{"compound": "(110)-oriented Sc4Te4Se surface", "space_group": "C2/m", "system": "t_film = 7.5 Å", "method": "HSE06", "remark": "doubtful: it includes the strain energy of another functional's geometry", "E_surf [J/m2]": 0.92}
{"compound": "MnGaSn", "space_group": "I4/mmm", "system": "(001) surface, 12.2 Å film", "method": "HSE06", "remark": "doubtful: it includes the strain energy of another functional's geometry", "E_surf [J/m2]": 0.44}
{"compound": "Hf5Ru4Zn", "space_group": "P4/mmm", "system": "(101) surface, 12.6 Å film", "method": "PBEsol", "E_surf [J/m2]": 2.87}
{"compound": "BaMg2FeH8", "space_group": "P-3m1", "system": "(10-10) surface, 11.7 Å film", "method": "HISS", "remark": "doubtful: it includes the strain energy of another functional's geometry", "E_surf [J/m2]": 0.48}